Simulation summary

We ran DFT (PBEsol) on Pt7Rh5 [No. 12] and found that its mean density of states in a window of roughly ±0.4 eV centred on EF is 1.565 states/eV per atom.

We ran r2SCAN meta-GGA on Ga4AlPSb4 [Cm] and found that its mean density of states in a window of roughly ±0.4 eV centred on EF is 0.042 states/eV per atom.